r²SCAN run on KSrCO3F [P-6m2], +0.75% uniaxial strain along [0001] finished: static dielectric constant = 10